rhombohedral CaScTe₂ (space group No. 166) | r2SCAN meta-GGA | Fermi velocity (RMS average): 4.78 10⁵ m/s | a-axis plasma frequency: 3.79 eV | unscreened plasma frequency along b: 3.79 eV | Drude plasma frequency for E ∥ c: 2.75 eV
rhombohedral Sn₄As (space group No. 166) | r2SCAN meta-GGA | Fermi velocity (RMS average): 10.63 10⁵ m/s | a-axis plasma frequency: 6.90 eV | unscreened plasma frequency along b: 6.90 eV | Drude plasma frequency for E ∥ c: 5.57 eV
cubic Cu₂In₃Sn (space group No. 224) | r2SCAN meta-GGA | Fermi velocity (RMS average): 12.08 10⁵ m/s | a-axis plasma frequency: 7.32 eV | unscreened plasma frequency along b: 7.32 eV | Drude plasma frequency for E ∥ c: 7.32 eV
CrB-type ScSi (space group Cmcm) | r2SCAN meta-GGA | Fermi velocity (RMS average): 4.84 10⁵ m/s | a-axis plasma frequency: 2.37 eV | unscreened plasma frequency along b: 2.92 eV | Drude plasma frequency for E ∥ c: 5.92 eV